Simulation summary

We ran GGA-PBEsol on tetragonal YNbO4 (I41/a) (+0.8% biaxial strain in the (001) plane) and found that its static dielectric constant is 20.6.
We ran GGA-PBEsol on cubic perovskite caesium magnesium chloride and found that its static dielectric constant is 8.4.
We ran r²SCAN on Ba2LuO3F (P4/nmm) and found that its static dielectric constant is 26.9.
We ran r²SCAN on MgCd$_4$Te$_3$S$_2$ (Cm) (remark: doubtful) and found that its static dielectric constant is 9.7.